When a surface Mo atom (bonded to 10 Mo, and to O of the adsorbate; level with the adsorbate-free surface's top heavy atom; one of 2 alike) beside intact adsorbed AlMe2(OiPr) on bare Mo(110) (coverage 0.89 per nm²) is calculated with r2SCAN ΔSCF on r2SCAN+rVV10 geometries (remark: its lab check passed, but had no case like this; at best metastable, as a reacted form is lower), the binding energy E_b of the molybdenum 3d5/2 level with respect to the Fermi energy after calibration to one experimental line is 227.82 eV, the ΔE_B(Mo 3d5/2) relative to the substrate line is -0.08 eV, the initial-state Mo 3d5/2 chemical shift referenced to the substrate signal is 0.05 eV and the final-state relaxation term in BE(Mo 3d5/2) − BE(substrate Mo 3d5/2) is -0.13 eV.